When ordered IrAl₀.₅Ga₀.₅ in Fm3̄m is calculated with HSE06, the DOS near EF (about ±0.2 eV) is 0.178 states/eV per atom and the Fermi-surface average of vF is 5.830 10⁵ m/s.